Calculated properties

Formula	System	Method	Remark	Bader effective charge of the struck silicon atom before momentum transfer [e]	Mean Bader charge on the bonded Si neighbors before the kick [e]
initially bare Si(100), with buckled dimers (p(2×2)), then modified (added Cl: 10.2 per nm²)	recoil ejection of Si from the surface, kick along the outward normal to the Si atom and not to its ligands, which has 1 Si-Si and 3 Si-Cl bonds to the surface or its ligands and lies 1.03 Å below the highest atom, 1.18 nm² cell at 0 K	DFT-r2SCAN	Bader's method divides the host's own bonds unreliably	2.09	0.17